Simulation summary

r2SCAN predicts that a Zn atom (bonded to 4 O; 3.43 Å from the defect) at interstitial H (charge -1; as H on metal; nearest metals Ga at 1.6 Å, Zn at 2.1 Å, Ga at 3.2 Å, Zn at 3.4 Å and In at 3.7 Å) in amorphous InGaZnO4 of low density (4.75 g/cm³) (remark: such values missed their lab check; a learned potential made the glass; usually not the lowest form at this charge; the sign means little, as η is near 1) has an electric quadrupole interaction constant C_Q(⁶⁷Zn) of 19.5 MHz and an EFG asymmetry parameter η of 0.92.